{"compound": "Lu24CaSr11O48", "space_group": "No. 44", "method": "HSE06", "computed band-gap energy (incl. SOC) [eV]": 4.69}